Calculated properties

- HCoO2 (space group R-3m): r2SCAN+rVV10 computed minimum direct energy gap 1.849 eV
- wolframite-type ScTaO4 (space group P2/c), Mo substituting for Ta, 1 in 4: GW (G₀W₀@r2SCAN) computed largest gap near E_F 2.350 eV, computed energy gap between occupied and unoccupied states 2.027 eV
- thortveitite-type Ca2As2O7, substitutional P impurity at the As site, 1 out of 6: PET-OMat-S (machine-learned potential) energy of substitution -3.82 eV
- ScCuIn (space group P63/mmc), Y substituting for Sc, 1 in 12: DFT-LDA average DOS within approximately ±0.4 eV of the Fermi level 0.711 states/eV per atom
- Ni2PtCo3 (space group I4_1/amd), (001) face, 5.3 Å slab: GGA-PBEsol specific surface energy 2.94 J/m²
- Ga2InB2Sb5 (space group R3m), (11-20) face, 8.2 Å slab: optPBE-vdW valence band maximum below the vacuum level 4.72 eV
- half-Heusler BiPdYb, neutral Yb interstitial, 24-atom cell, μ_i = μ_i(pure element): GGA-PBEsol E_f -0.79 eV
- Ge7Si5C4 (space group P1), B substituting for C (site 1 of 4), 1 in 8: HSE (remark: doubtful: it includes the strain energy of another functional's geometry) energy of substitution -1.58 eV
- SnAg2MgS4 (space group P-42m), substitutional Zn impurity at the Ag site, 1 out of 8: r²SCAN energy of substitution -0.51 eV
- GaCrInF6 (space group C2), neutral vacancy on the F sublattice (site 1 of 3), 27-atom cell, μ_i = μ_i(pure element): HSE E_f 4.58 eV
- Li2B2S5 (space group Cmcm), substitutional Sb impurity at the S site (site 1 of 3), 1 out of 30: TM total magnetization of the cell 1 μB, largest atomic spin magnetic moment 0.294 μB
- AuV4C3 (space group P6_3/mmc), substitutional Ga impurity at the Au site, dopant: Ga, 25%: HISS average DOS within approximately ±0.4 eV of the Fermi level 0.354 states/eV per atom
- Al8Cu (space group I4/mmm): OFR2 average DOS within approximately ±0.2 eV of the Fermi level 0.319 states/eV per atom
- TaTiC (space group P3m1), neutral Ti on the Ta site, 27-atom cell, μ_i = μ_i(pure element): GGA-PBEsol E_f -0.04 eV
- KRbCl2 (space group Fm-3m), substitutional Na impurity at the Rb site, 1 out of 8: PBE0 computed largest gap near E_F 6.871 eV, computed energy gap between occupied and unoccupied states 6.871 eV
- Ti2CoPd (space group P4/mmm), (110) surface, 5.9 Å film: r²SCAN (remark: doubtful) specific surface energy 1.91 J/m²
- Al2Fe3Si3 (space group P-1), substitutional Sn impurity at the Al site (15-fold site), 1 out of 8: GGA-PBEsol energy of substitution 1.69 eV
- AuNaGe (space group Imm2), neutral vacancy on the Ge sublattice, 24-atom cell, μ_i = μ_i(pure element): HSE (remark: doubtful: it includes the strain energy of another functional's geometry) E_f 1.24 eV
- ZnHg3MgTe5 (space group Cm), neutral vacancy on the Hg sublattice (site 1 of 3), 30-atom cell, μ_i = μ_i(pure element): vdW-DF3-opt2 (remark: doubtful: it includes the strain energy of another functional's geometry) E_f 1.14 eV
- SnGe11Si4 (space group P1), neutral vacancy on the Ge sublattice (site 11 of 11), 32-atom cell, μ_i = μ_i(pure element): r2SCAN-L (remark: doubtful: it includes the strain energy of another functional's geometry) E_f 2.67 eV
- Sn3CaS4 (space group Cmmm), substitutional Br impurity at the S site (next to 2 Ca and 4 Sn), 1 out of 16: r2SCAN+SOC (remark: doubtful: it includes the strain energy of another functional's geometry) energy of substitution 0.54 eV
- B2 AlPd (space group Pm-3m), substitutional Pt impurity at the Al site, 1 out of 16: r²SCAN average DOS within approximately ±0.4 eV of the Fermi level 0.280 states/eV per atom
- RbSrSb (space group P4/nmm), (100) surface, 8.4 Å film: rSCAN EA 2.55 eV
- HfW3N2 (space group P4mm), O substituting for N (next to 4 Hf and 2 W), 1 in 8: mBEEF average DOS within approximately ±0.4 eV of the Fermi level 0.319 states/eV per atom
- Pd2Te (space group I4/mmm): r2SCAN+rVV10 formation enthalpy -0.26 eV per atom
- Zn4Ni2Y, (100)-oriented slab, thickness ≈ 10 Å, indices referred to the ordered cell, Mg substituted for the outermost Zn: HISS E_vac − E_F 3.66 eV
- CdCu2SiS2Se2 (space group Fmm2), substitutional Cl impurity at the Se site, 1 out of 8: GGA-PBEsol energy of substitution 1.05 eV
- Ru (space group R-3m), neutral H in an interstitial position, 36-atom cell, μ_i = μ_i(pure element): PET-OMAD-S (machine-learned potential) E_f 0.16 eV
- 3R-MoS2, substitutional Rh impurity at the Mo site, 1 out of 16: DFT-LDA (remark: doubtful: it includes the strain energy of another functional's geometry) energy of substitution 4.41 eV
- SnInSb (space group P3m1), (11-20) face, 6.4 Å slab: r2SCAN+SOC average DOS within approximately ±0.2 eV of the Fermi level 0.228 states/eV per atom
- Nb2Li2Se3S (space group P3m1), substitutional Hf impurity at the Nb site (next to 3 S and 3 Se), 1 out of 8: r²SCAN length of lattice vector a 3.508 angstrom, c-axis lattice parameter 13.37 angstrom, ⟨d⟩ from the doped site to its 6 NNs 2.604 angstrom, volume change per atom 1.093 %
- La4Ir3Cu (space group Pmm2), neutral Cu-on-Ir antisite (site 2 of 3), 32-atom cell, from the pure elements: r2SCAN+SOC (remark: doubtful: it includes the strain energy of another functional's geometry) E_f 0.71 eV